Computed values

Q: What does r2SCAN give for Cr on a lattice site in alpha-titanium (remark: the same calculation in PBEsol missed its lab check)?
A: The lowest eigenvalue of the elastic dipole tensor (positive for lattice expansion) is -1.6 eV, the intermediate principal elastic dipole component (sign convention: positive = expansive) is -1.2 eV and the P1 (elastic dipole principal values ordered P1 ≥ P2 ≥ P3, positive for dilatation of the crystal) is -1.2 eV.

Q: What does r2SCAN give for Mg on Si's site next to interstitial O in beta-Si3N4 (P63/m) (in its lowest form at each charge) (remark: the supercell may bias an open shell's anisotropy; not checked against measurements)?
A: The minimum eigenvalue of the elastic dipole tensor P(q = -1), electron chemical potential at the VBM (positive for a defect that expands the host) is 15.3 eV, the elastic dipole P_mid (intermediate eigenvalue, positive for outward expansion of the crystal), charge -1, EF = VBM is 19.1 eV and the maximum eigenvalue of the elastic dipole tensor Pij for q = -1 and EF = E_VBM (positive = expansive) is 23.2 eV.

Task: estimate the RPBE result for Re on Al's site in L12 Al3Sc (Pm-3m) (remark: not checked against measurements).
Answer: lowest eigenvalue of the elastic dipole tensor (positive for lattice expansion) -1.5 eV, intermediate principal elastic dipole component (sign convention: positive = expansive) -1.5 eV and P1 (elastic dipole principal values ordered P1 ≥ P2 ≥ P3, positive for dilatation of the crystal) 0.7 eV

Task: estimate the HSE06 result for Cl on a lattice site in cubic diamond (carbon) (lowest-energy configuration for each charge state) (remark: the spin is unsure).
Answer: lowest eigenvalue of the elastic dipole tensor in charge state 0 (positive for lattice expansion) 29.1 eV, P2 (q = 0), elastic dipole tensor eigenvalue with P1 ≤ P2 ≤ P3 (positive for expansion) 30.3 eV and P1 in the 0 charge state (elastic dipole principal values ordered P1 ≥ P2 ≥ P3, positive for dilatation of the crystal) 43.9 eV

Q: What does r2SCAN give for a F interstitial in beta-gallium oxide (in the lowest-lying minimum on its diffusion path) (remark: not checked against measurements)?
A: The minimum eigenvalue of the elastic dipole tensor P(q = -1), electron chemical potential at the VBM (positive for a defect that expands the host) is 8.6 eV, the elastic dipole P_mid (intermediate eigenvalue, positive for outward expansion of the crystal), charge -1, EF = VBM is 10.8 eV and the maximum eigenvalue of the elastic dipole tensor Pij for q = -1 and EF = E_VBM (positive = expansive) is 15.0 eV.

Q: What does r2SCAN give for As at the Si position in α-molybdenum disilicide (I4/mmm) (remark: not checked against measurements)?
A: The lowest eigenvalue of the elastic dipole tensor (positive for lattice expansion) is 1.5 eV, the intermediate principal elastic dipole component (sign convention: positive = expansive) is 5.0 eV and the P1 (elastic dipole principal values ordered P1 ≥ P2 ≥ P3, positive for dilatation of the crystal) is 5.0 eV.

Q: What does r2SCAN give for B at the Si position next to B at the Si position in 3C-silicon carbide (lowest-energy configuration for each charge state) (remark: not checked against measurements)?
A: The lowest eigenvalue of the elastic dipole tensor in charge state 0 (positive for lattice expansion) is -19.0 eV, the P2 (q = 0), elastic dipole tensor eigenvalue with P1 ≤ P2 ≤ P3 (positive for expansion) is -16.1 eV and the P1 in the 0 charge state (elastic dipole principal values ordered P1 ≥ P2 ≥ P3, positive for dilatation of the crystal) is -6.2 eV.

Task: estimate the HSE06 result for a F interstitial next to W at the In position in IGZO (P2/m) (cation-ordered supercell, global-minimum configuration found per charge state) (remark: not checked against measurements).
Answer: minimum eigenvalue of the elastic dipole tensor P(q = +2), electron chemical potential at the VBM (positive for a defect that expands the host) 4.8 eV, elastic dipole P_mid (intermediate eigenvalue, positive for outward expansion of the crystal), charge +2, EF = VBM 9.4 eV and maximum eigenvalue of the elastic dipole tensor Pij for q = +2 and EF = E_VBM (positive = expansive) 18.1 eV